Calculated properties

r²SCAN predicts that substitutional Y on the Ti site next to substitutional Mg on the Ti site (Y_Ti–Mg_Ti) in anatase (titanium dioxide) (q = -1) (remark: such values missed their lab check) has an initial-state O 1s core-level binding energy shift relative to the pristine crystal for an atom 0.9 Å from the defect center of 1.82 eV, an initial-state O 1s core-level binding energy shift relative to the pristine crystal for an atom 2.3 Å from the defect center of 1.73 eV, an O 1s core-electron binding energy shift ΔCEBE referenced to defect-free bulk (initial-state model, mean of 2 atoms at a distance of 2.6 Å from the defect centre) of -0.43 eV, an initial-state O 1s core-level binding energy shift relative to the pristine crystal for an atom 2.7 Å from the defect center of -0.49 eV, an O 1s core-electron binding energy shift ΔCEBE referenced to defect-free bulk (initial-state model, mean of 2 atoms at a distance of 2.9 Å from the defect centre) of -0.28 eV and an initial-state O 1s core-level binding energy shift relative to the pristine crystal for an atom 3.0 Å from the defect center of -0.33 eV.
ωB97X-D3(BJ) gives the transition state of the gas-phase reaction Ru(EtCp)(dmpd) + SiH(NH2)3 → RuH(EtCp) + Si(NH2)3(CH(C(CH2)(CH3))2) (singlet path; second reactant: a molecular model of a hydride on nitride; surface modeled: silicon nitride; dmpd: 2,4-dimethylpentadienyl) an interatomic distance R(Si-C) of the incipient bond of 1.93 Å and a Mayer bond order of the forming Si-C bond of 0.90.
HSE06 ΔSCF on r2SCAN geometries predicts that an O atom (neighbours In at 2.09 Å (which has 5 O), In at 2.11 Å (6 O), In at 2.17 Å (6 O), In at 2.40 Å (7 O); 3.95 Å from the defect) at interstitial H (charge -1; as H on metal; nearest metals In at 1.8 Å, In at 1.9 Å, Zn at 2.2 Å, Zn at 3.5 Å and In at 3.5 Å) in amorphous In-Zn oxide (In:Zn = 5:1) (remark: not checked against measurements; a learned potential made the glass; usually not the lowest form at this charge; without the cell's charged background, about 0.2 eV higher per unit of positive charge) has an O 1s binding energy relative to the average for oxygen in the defect-free film of -0.46 eV.
DD-PBE0 on r2SCAN geometries gives an excess Co atom in non-crystalline Ge2As3Se5 (mean of per-cell minimum-energy sites) (remark: not checked against measurements; a learned potential made the glass; the guest binds to a flaw of the glass in some cells) a (2+/1+) level relative to the valence band maximum of 0.29 eV, a (1+/0) level relative to the valence band maximum of 0.96 eV and a (0/1-) level relative to the valence band maximum of 1.11 eV.
LAK on r2SCAN geometries gives an O atom (bonded to 1 In and 2 Ga; 3.92 Å from the defect) at an O vacancy (charge +2; the missing O was bonded to 3 Ga; nearest metals Ga at 1.9 Å, Ga at 2.1 Å, Ga at 2.4 Å, Ga at 3.1 Å and In at 3.3 Å) in indium gallium oxide (amorphous, 1 In per 2 Ga) (remark: such values missed their lab check; a learned potential made the glass) an electric quadrupole coupling constant C_Q of the O-17 nucleus of 5.61 MHz.
ωB97M-V//ωB97X-D3(BJ) predicts that the gas-phase oxidative-addition pathway from Ir(CH2CHCH2)(CO)2 + H2O to IrH(CH2CHCH2)(OH)(CO)2 has an Eckart κ(T) for the highest transition state at T = 100 °C of 3.6, an Eckart κ(T) for the highest transition state at T = 200 °C of 2.1, an Eckart κ(T) for the highest transition state at T = 300 °C of 1.6 and an Eckart κ(T) for the highest transition state at T = 400 °C of 1.4.
r2SCAN+rVV10 gives a vacuum-separated ZrO2 (100) slab containing 6 cation planes and constructed from the non-centrosymmetric orthorhombic structure (space group Pca2_1) (P ∥ c, bare 1×2 slab cell, 2 In-for-Zr substitution(s) and 1 O vacancy per 51 Å², dopants mid-film) (remark: not checked against measurements; the doped film is only metastable; includes a rearrangement of a face) an In solution energy with bixbyite In2O3 as the In source and monoclinic ZrO2 as the sink of 0.850 eV per In and a magnitude of the doping-induced change in the vacuum-level step of 0.25 eV.
r2SCAN on r2SCAN+rVV10 geometries gives a C atom (bonded to 2 F and C, and to O of the surface) of intact adsorbed hexafluorobutadiene on clean monoclinic HfO2(-111) surface (at a coverage of 0.76/nm²) (remark: at best metastable, as a reacted form is lower) an atoms-in-molecules (AIM) charge on C in the ground state of 1.84 e, a Bader charge on core-ionised C, counting the hole's positive charge of 0.71 e and a Bader electrons gained by the adsorbate upon core-hole creation (overestimates the charge transfer) of 0.75.
binary-encounter-Bethe (BEB) theory on G0W0 levels//ωB97X-D3(BJ) gives gaseous PO(OH) (name: hydroxooxophosphorus) (remark: not checked against measurements) a Maxwellian EII rate coefficient at kT_e = 2 eV of 7.2e-17 m³/s, a Maxwellian EII rate coefficient at kT_e = 3 eV of 7.7e-16 m³/s, a Maxwellian EII rate coefficient at kT_e = 5 eV of 6.1e-15 m³/s and a Maxwellian EII rate coefficient at kT_e = 10 eV of 3.7e-14 m³/s.
optB88-vdW//rev-vdW-DF2 gives the reaction Cu(P(CH3)3)(acac)(g) + 3 Al(C2H5)3(g) → CuAl2(s) + Al(C2H5)2(acac)(g) + P(CH3)3(g) + 7/2 C2H4(g) + 7/2 C2H6(g) (acac: acetylacetonate) (remark: this method missed its lab check, putting depositions too far uphill) a reaction energy (electronic) of -2.14 eV, a Gibbs reaction energy at 200 °C, all gases at 1 bar each of -5.07 eV, a Gibbs reaction energy at 300 °C, all gases at 1 bar each of -5.64 eV and a Gibbs reaction energy at 400 °C, all gases at 1 bar each of -6.19 eV.
LDA predicts that perovskite BaTiO3:Nb,N (1 Nb_Ti + 1 N_O per 8 f.u.) (most stable configuration found, fully relaxed, monoclinic Cm, pseudocubic a ≤ b ≤ c) (remark: not checked against measurements) has a unit cell parameter a of 3.954 Å, a b-axis lattice constant of 3.954 Å, a c of 3.997 Å, a V per formula unit of 62.48 Å³, a mean interoctahedral B–X–B bond angle of 173.4 ° and a largest absolute difference between a cell angle and 90° of 0.1 °.
r²SCAN gives the 99 O atoms in amorphous multicomponent oxide with In, Ga and Zn cations in a mole ratio of 1:2:1 (pristine, quenched model 7) (remark: not checked against measurements; a learned potential made the glass) an average initial-state O 1s binding energy shift of the 15 atoms bonded to 2 Ga and 1 Zn, relative to the average over all O atoms of 0.14 eV, an average initial-state O 1s binding energy shift of the 3 atoms bonded to 2 Ga and 2 Zn, relative to the average over all O atoms of 0.43 eV, a mean initial-state O 1s BE shift of the 6 atoms with 3 Ga nearest neighbors (vs. the overall O mean) of 0.14 eV, an average initial-state O 1s binding energy shift of the 5 atoms bonded to 3 Ga and 1 Zn, relative to the average over all O atoms of 0.31 eV, an average initial-state O 1s binding energy shift of the 9 atoms bonded to 2 In and 1 Ga, relative to the average over all O atoms of -0.20 eV and an average initial-state O 1s binding energy shift of the 4 atoms bonded to 2 In and 2 Ga, relative to the average over all O atoms of -0.08 eV.